The (001) surface of SrNiIrGaGe (space group P4/nmm) was studied in r2SCAN meta-GGA, where its r2SCAN energy change on adsorption of CH4 without dissociation equals -0.08 eV.
Within r2SCAN meta-GGA, the (010) surface plane of orthorhombic NaSiNS (space group Pca21) is found to have a surface formation energy of 0.2 J m-2.
Within r2SCAN meta-GGA, the (010) surface plane of monoclinic NiIrAsSe3 (space group Pc) is found to have a surface formation energy of 0.6 J m-2.
Within r2SCAN meta-GGA, tetragonal LiCuZnGeS4 (space group I-4) is found to have a cell volume per atom of 19 Å3/atom.
tetragonal Mg2TlSn2As5 (space group P-4) was studied in HSE06 hybrid DFT, where its calculated band-gap energy equals 0.7 eV.
Within r2SCAN meta-GGA, the (10-10) surface of Ta8C5 (space group P63mc) is found to have a surface formation energy of 2.7 J m-2.
Within r²SCAN+rVV10, the (141) surface plane of triclinic Li3Zn4In2AlS10 (space group P1) is found to have a surface formation energy of 0.7 J m-2.
Within r2SCAN meta-GGA, ZnAl2SiN4 (space group Pmn21) is found to have a cell volume per atom of 10 Å3/atom.
Cd3Ga2Te2O12 (space group I41/acd) was studied in r2SCAN meta-GGA, where its magnetic moment equals 0.0 Bohr magnetons per atom.
cubic Mg3Co2 (space group P4132) was studied in r2SCAN meta-GGA, where its cell volume per atom equals 16 Å3/atom.
tetragonal BiZnO2Cl (space group P4mm) was studied in r2SCAN meta-GGA, where its magnetic moment equals 0.0 Bohr magnetons per atom.
orthorhombic zinc germanium nitride (ZnGeN2) (space group Pca21) was studied in r2SCAN meta-GGA, where its calculated band-gap energy equals 2.2 eV. In experiments on ZnGeN2 (Pna21), the band gap is 3.3 eV (approximate value).